Simulation summary

BaCaTiF7 [#14]
functional: r2SCAN+U
mean Ba Bader volume: 24.1 Å3
mean Ca Bader volume: 11.5 Å3
mean Ti Bader volume: 8.1 Å3
mean F Bader volume: 14.5 Å3